tetragonal Al2 Cu1 La1 Rh1 in P4/nmm by DFT (r2SCAN) => partial DOS of La 5d states at EF per eV and La atom 0.90, partial DOS of La 4f states at EF per eV and La atom 0.079, partial DOS of Rh 4d states at EF per eV and Rh atom 0.20, partial DOS of Cu 3d states at EF per eV and Cu atom 0.12, partial DOS of Al 3p states at EF per eV and Al atom 0.49